Lu4O5S [C2/c] by G₀W₀@r2SCAN => smallest direct quasiparticle gap from G0W0 on top of r2SCAN 5.70 eV, offset of the smallest direct gap above the band gap in G0W0 starting from r2SCAN 0.00 eV
Na3Mn5O10 [C2/m] by r2SCAN+U => ΔEf -1.97 eV/atom